Calculated properties

Compound  Space group  Method  Remark  Result
intermetallic LaIn2Al  P4/mmm  rVV10  -  density of states within about 0.2 eV of the Fermi level 0.533 states/eV per atom
intermetallic SrCd5  P6/mmm  PET-OMAD-S (machine-learned potential)  without LO-TO splitting  highest zone-center phonon 138 cm-1